{"formula": "cubic Zn4S3O", "sg": "P-43m, No. 215", "xc": "GGA-PBE", "polycrystalline shear modulus in the Voigt-Reuss-Hill approximation [GPa]": 34.12, "aggregate Young's modulus Y (VRH) [GPa]": 89.69, "mixing energy relative to ZnO and ZnS in the F-43m structure [meV per atom]": 68.97, "Hill-averaged Poisson ratio": 0.314, "isotropic aggregate VP [km s⁻¹]": 5.399, "transverse sound velocity vt of the polycrystalline aggregate [km s⁻¹]": 2.810}